Computed values

At the DFT-r2SCAN level, alpha-iron shows a tensile strain at the peak stress of 16 % and an ideal tensile strength along a cube axis of 8.70 GPa.

According to DFT-r2SCAN, cubic MoBaO₃ has a tensile strain at the peak stress of 28 % and an ideal tensile strength along a cube axis of 21.2 GPa.

At the DFT-r2SCAN level, KSbO3-type Ir₃La₃O₁₁ shows a tensile strain at the peak stress of 19 % and an ideal tensile strength along a cube axis of 22.2 GPa.